First-principles data

MS2 predicts that a free-standing 2D crystal of In6Se5S (+2% equibiaxial in-plane strain) has a m_e* of 0.20 mₑ.